{"compound": "Ti2AlC", "space_group": "P6_3/mmc", "system": "substitutional Fe impurity at the Ti site (FeTi)", "method": "optB86b-vdW on r2SCAN geometries", "local magnetic moment on Fe [μB]": 1.28}
{"compound": "WN", "space_group": "Pm-3m", "system": "Fe on N's site", "method": "PBEsol on r2SCAN geometries", "local magnetic moment on Fe [μB]": 1.92}